{"compound": "aqueous cleavage of the Zn-O bond of Zn(OH)(H2O)2-OGa(OH)2(H2O) (a cluster model of an oxide of In, Ga, Zn or Sn, such as IGZO or ITO) by HF with H3O⁺", "system": "with 3 extra waters treated explicitly, 1 mol L⁻¹ preassembled etchant, metal first coordinates the incoming group", "method": "ωB97M-V/SMD//B3LYP-D4", "remark": "this method missed its lab check; the change with temperature is unreliable; the metal has fewer neighbors than in many solids, so may react far more easily than its film; the metal may hold too few waters; ωB97M-V's barriers on metals are below measured ones; forms with a further bridge, which can be much lower, were left out", "Gibbs energy barrier at 80 °C (largest rise from the reactants or any minimum reached first) [kJ/mol]": 28.1, "log10 of the Eyring rate per bond in s⁻¹ (80 °C, 1 mol/L of preassociated etchant)": 8.7}